ethyl thiol on an unpassivated titanium (0001) surface, coverage 0.84 per nm², reacted: split into C2H5S (on Ti) and H (on Ti), 1 S-H bond opened | r2SCAN+rVV10 (remark: this method missed its lab check; the slab's magnetism is unchecked; the slab's magnetism is probably much exaggerated; other products may be lower) | reactive adsorption energy from the gas (negative if exothermic) -4.01 eV
NF3 adsorbed on the bare (110) facet of W, coverage 0.88 per nm², reacted: split into N (on W) and 3 × F (on W), 3 F-N bonds opened | r2SCAN+rVV10 (remark: this method missed its lab check; other products may be lower) | reactive adsorption energy from the gas (negative if exothermic) -12.46 eV